Compound; Space group; Theory; Remark; Result
BaPdZn2; R3m; PET-OMAD-S (machine-learned potential); -; "elastic modulus C44 10.02 GPa; Voigt-Reuss-Hill Poisson ratio ν_VRH 0.333; v_L (polycrystal) 3.291 km/s; polycrystalline shear wave velocity 1.648 km/s; Debye temperature from elastic constants 192.3 K"
LaPd2In; R-3m; PET-OMAD-S (machine-learned potential); -; "elastic modulus C44 18.76 GPa; Voigt-Reuss-Hill Poisson ratio ν_VRH 0.350; v_L (polycrystal) 3.425 km/s; polycrystalline shear wave velocity 1.644 km/s; Debye temperature from elastic constants 196.9 K"
MgLaZn2In; I-4m2; PET-OMat-S (machine-learned potential); -; "elastic modulus C44 39.61 GPa; Voigt-Reuss-Hill Poisson ratio ν_VRH 0.291; v_L (polycrystal) 3.881 km/s; polycrystalline shear wave velocity 2.105 km/s; Debye temperature from elastic constants 246.3 K"
LuFClI; R3m; SevenNet-l3i5+D3(BJ) (machine-learned potential); -; "elastic modulus C44 3.96 GPa; Voigt-Reuss-Hill Poisson ratio ν_VRH 0.321"
Ga2AlBN4; P-42m; PET-OMat-S (machine-learned potential); -; "elastic modulus C44 178.9 GPa; Voigt-Reuss-Hill Poisson ratio ν_VRH 0.228; empirically estimated Vickers hardness 21.01 GPa; v_L (polycrystal) 8.951 km/s; polycrystalline shear wave velocity 5.315 km/s; Debye temperature from elastic constants 818.0 K"
BaZnGa; P4/nmm; MACE-MPA-0 (machine-learned potential); -; "elastic modulus C44 16.65 GPa; Voigt-Reuss-Hill Poisson ratio ν_VRH 0.202; v_L (polycrystal) 2.723 km/s; polycrystalline shear wave velocity 1.663 km/s; Debye temperature from elastic constants 179.1 K"
MgHf2C; R3m; MACE-MPA-0 (machine-learned potential); -; "elastic modulus C44 28.15 GPa; Voigt-Reuss-Hill Poisson ratio ν_VRH 0.289"
TiWZn4; P4/mmm; MACE-MPA-0 (machine-learned potential); doubtful: it relaxed to a cell whose proportions differ from the given one's by over 8%; "elastic modulus C44 101.7 GPa; Voigt-Reuss-Hill Poisson ratio ν_VRH 0.323; v_L (polycrystal) 4.736 km/s; polycrystalline shear wave velocity 2.423 km/s; Debye temperature from elastic constants 331.1 K"
ordered HgS0.4Se0.2Te0.4; R3m; PET-OMat-S (machine-learned potential); -; "elastic modulus C44 12.73 GPa; Voigt-Reuss-Hill Poisson ratio ν_VRH 0.339; v_L (polycrystal) 2.814 km/s; polycrystalline shear wave velocity 1.389 km/s; Debye temperature from elastic constants 146.8 K"
NbZrCGe; P-6m2; MACE-MPA-0 (machine-learned potential); -; "elastic modulus C44 103.1 GPa; Voigt-Reuss-Hill Poisson ratio ν_VRH 0.295; v_L (polycrystal) 6.332 km/s; polycrystalline shear wave velocity 3.413 km/s; Debye temperature from elastic constants 455.8 K"
InBN2; I-42d; PET-MAD-S 1.6+D3(BJ) (machine-learned potential); -; "elastic modulus C44 178.9 GPa; Voigt-Reuss-Hill Poisson ratio ν_VRH 0.278; v_L (polycrystal) 7.940 km/s; polycrystalline shear wave velocity 4.402 km/s; Debye temperature from elastic constants 690.1 K"
In5GaAs3P3; P3m1; PET-MAD-S 1.6 (machine-learned potential); -; "elastic modulus C44 26.08 GPa; Voigt-Reuss-Hill Poisson ratio ν_VRH 0.293; empirically estimated Vickers hardness 4.409 GPa; v_L (polycrystal) 4.429 km/s; polycrystalline shear wave velocity 2.395 km/s; Debye temperature from elastic constants 268.1 K"